First-principles data

Calculations on cubic K₃P (#225) with WC (remark: doubtful) yield a hole mass (harmonic mean over directions) of 1.133 m_e.
With LDA (VWN), we obtain for LiAg2Al (Fm-3m) a density of states within about 0.2 eV of the Fermi level of 0.269 states/eV per atom and a mean Fermi velocity of 12.20 10⁵ m/s.
With GFN1-xTB (tight binding), we obtain for rock-salt TiN (Fm-3m) (-1% uniaxial strain along [111]) an energy relative to the unstrained cell of 0.656 meV/atom and a uniaxial stress, positive in tension of -2.683 GPa.
Calculations on rock-salt NaBr (Fm-3m) with DFT-LDA yield a hole mass (harmonic mean over directions) of 0.913 m_e.
With PET-OMAD-S+D3(BJ) (machine-learned potential), we obtain for zinc-blende AlP (#216) a mean lattice thermal conductivity at 300 K of 89.00 W/(m K) and a mean lattice thermal conductivity at 300 K with a single isotope of each element of 89.00 W/(m K). As measured, AlP (F-43m) has a thermal conductivity of 92 W/(m K) (cubic).
Calculations on tetragonal Co₂YB₂ (#139) with r²SCAN+rVV10 yield a calculated band gap of 0.0 eV.
With GGA-PBEsol, we obtain for trigonal Zr₂CN (#164) a calculated band gap of 0.0 eV.
Calculations on tetragonal NbTiHf₂N₄ (#119) with GGA-PBE yield a volume of 11 Å³ per atom.